Calculated properties

Formula  Symmetry  Case  Functional  Remark  Result
Si3C  #146  substitutional N impurity at the C site (N_{C}) (site 3 of 3), 1 in 12  LDA  doubtful: a missing or small moment may come from starting with too little spin, or none  theoretical largest Eg near the Fermi energy 0.295 eV; theoretical gap between the highest occupied and lowest unoccupied levels 0.000 eV
SnCdAs2  #115  substitutional Si impurity at the As site (Si_{As}), 1 in 16  HSE  doubtful: the cell isn't fully relaxed  theoretical gap between the highest occupied and lowest unoccupied levels 0.000 eV
ordered Hg0.4Zn0.6Se  #44  (100) face, 8.2 Å film  HSE  -  theoretical direct gap Eg,dir 2.053 eV
FeMoBaP2  #119  -  PBEsol+DMFT  -  largest long-lived d-shell local moment in the paramagnetic state 1.450 Bohr magnetons; max. d-shell μ_inst 2.132 Bohr magnetons; mass enhancement factor 2.499